* In2Zr4BO (P-3m1): PBEsol incompressibility 116 GPa